Computed values

crystal; space group; system; experimental value; functional; remark; result
YLuSe2F2; R-3m, no. 166; Zr_Lu, sublattice concentration 1/4; -; GGA-PBE; doubtful; "M_tot per cell 0.111 μB; max. atomic spin moment ms 0.044 μB"
ordered Sn0.25Si0.75; R3m, no. 160; -; -; RPBE; -; volume per atom 24 Å³ per atom
Fe2CoNi; P4/mmm, no. 123; (1 1 0) surface, d_slab = 6.1 Å; -; GGA-PBEsol; -; magnetization M 2.0 μ_B/atom
Ga2AlNAs2; Imm2; Zn substituting for Ga (next to 4 As), 1 in 10; -; GGA-PBEsol; -; ΔE_sub 0.6 eV
Li4MgHg2Ge; R3m, no. 160; (11-20) surface, d_slab = 4.6 Å; -; GGA-PBEsol; -; WF 3.5 eV
HfZrSe2Te2; P2/m, no. 10; 2D sheet, thickness of 2 layers; -; HSE06 hybrid DFT; -; calculated band gap 0.0 eV
EuGe2-type calcium disilicide; -; (11-20) surface, d_slab = 7.8 Å; -; GGA-PBEsol; -; WF 3.9 eV
Ta2NbWC4; P3m1, no. 156; -; -; GGA-PBE; -; density of states within about 0.4 eV of the Fermi energy 0.254 states/eV per atom
diphosphorus triselenide; P21/c, no. 14; 2D sheet, thickness of 3 layers; -; HSE06 hybrid DFT; -; ionization potential (IP) 5.8 eV
rock-salt lead telluride; -; Bi_Te, sublattice concentration 1/16; -; GGA-PBEsol; -; "a-axis lattice constant 6.421 angstrom; average distance from the impurity site to the 6 nearest atoms 3.186 angstrom; relative change in mean atomic volume -0.498 %"
B2 TiRu; Pm-3m, no. 221; (1 1 0) surface, d_slab = 13.1 Å; -; DFT-LDA; -; density of states within about 0.2 eV of the Fermi energy 0.652 states/eV per atom
ordered Mo0.75W0.25O2; P-6m2, no. 187; -; -; PBE+D3(BJ); -; volume per atom 11 Å³ per atom
cubic cadmium telluride; F-43m, no. 216; (1 1 0) surface, d_slab = 9.2 Å; bulk CdTe (cubic, F-43m): band gap 1.45 eV; HSE06@PBE; -; calculated band gap 2.2 eV
NbSTe; -; 2D sheet; -; GGA-PBE; doubtful: the average over energy may be far from the value at the Fermi level itself, and can even change the other way; density of states within about 0.4 eV of the Fermi energy 0.765 states/eV per atom
Ga4TeSeS2; Cm, no. 8; 2D sheet, 1L; -; rev-vdW-DF2; -; calculated band gap 1.3 eV
ordered MoSe1.5Te0.5; P3m1, no. 156; neutral Vac_Mo (next to 3 Se and 3 Te), 24-atom cell, chemical potentials of the pure elements; -; MACE-MPA-0 (machine-learned potential); doubtful: it includes the strain energy of another functional's geometry; formation energy 2.8 eV
Hf2TiC3; Cmmm; (010) surface, 13.5 Å film; -; GGA-PBE; -; density of states within about 0.2 eV of the Fermi energy 0.153 states/eV per atom
GaAl2P2As; Cm; -; -; GGA-PBEsol; -; bulk elastic modulus 81 GPa
Co; Fm-3m; (001) surface, 19.0 Å film; bulk Co (A1, Fm-3m): band gap 0 eV (metallic, no gap); RPBE; -; calculated band gap 0.0 eV
Fe2P-type Pt2Ge; -; -; -; PW91; -; density of states within about 0.2 eV of the Fermi energy 0.241 states/eV per atom
wurtzite ZnTe; P63mc; (11-20) surface, 10.7 Å film; ZnTe (F-43m): surface energy 0.56 J/m² ((110) face, fracture energy, fracture experiments); GGA-PBE; doubtful: it includes the strain energy of another functional's geometry; E_surf 0.2 J/m^2
hexagonal Li3Sb; P63/mmc; -; -; DFT-LDA; -; E_f -0.7 eV atom⁻¹
rutile-type osmium dioxide; -; (0 0 1) surface, d_slab = 11.2 Å; -; MACE-MPA-0 (machine-learned potential); -; E_surf 2.0 J/m^2
ordered Ge0.5Si0.5O2; P21/c, no. 14; (0 0 1) surface, d_slab = 7.0 Å; -; PBE0@PBE; -; calculated band gap 5.6 eV
ordered Ge0.5Si2.5N4; Pm, no. 6; C_N (site 6 of 8), sublattice concentration 1/24; -; GGA-PBEsol; -; ΔE_sub 3.6 eV
ordered Cd0.5Mg0.5S; P3m1, no. 156; (11-20) surface, d_slab = 8.2 Å; -; DFT-LDA; -; ionization potential (IP) 6.7 eV
ordered In0.5Ga0.5S; P-3m1, no. 164; 2D sheet, thickness of 3 layers; -; r2SCAN+D3(BJ); -; "avg. NN distance rNN 2.429 angstrom; thickness excluding van der Waals radii 20.93 angstrom; average interlayer spacing 8.015 angstrom"
zinc silicon nitride; P3m1, no. 156; (11-20) surface, d_slab = 7.7 Å; -; GGA-PBE; -; "avg. NN distance rNN 1.779 angstrom; extent of the slab's atomic coordinates along the surface normal 6.749 angstrom; minimum interatomic distance 1.647 angstrom"
ordered Hf0.5Ti0.5N; Pmmn, no. 59; -; -; SevenNet-l3i5 (machine-learned potential); -; volume per atom 11 Å³ per atom
Al5InP3As3; P1; -; -; PW91; doubtful: it includes the strain energy of another functional's geometry; E_f -0.5 eV atom⁻¹
InGa2As3; Imm2, no. 44; (1 0 0) surface, d_slab = 4.1 Å; -; GGA-PBEsol; -; electron affinity χ 3.7 eV
Ga3Al3AsSb5; P1, no. 1; Ge_Sb (site 3 of 5), sublattice concentration 1/10; -; DFT-LDA; -; "a-axis lattice constant 4.218 angstrom; cell length b 7.285 angstrom; length of lattice vector c 11.20 angstrom; average distance from the impurity site to the 4 nearest atoms 2.432 angstrom; relative change in mean atomic volume -2.068 %"